Calculated properties

Crystal, Case, Method, Closest Ga-Mo separation at the solute atom [Å], Bader charge of solute Ga [e], Voronoi atomic volume of segregated Ga [Å³]
Ga at the Σ7 symmetric tilt grain boundary of bcc Mo with boundary plane (321) and tilt axis [-111], "solute at its minimum-energy site, area per solute 0.93 nm²", r2SCAN meta-GGA, 2.55, -0.38, 15.4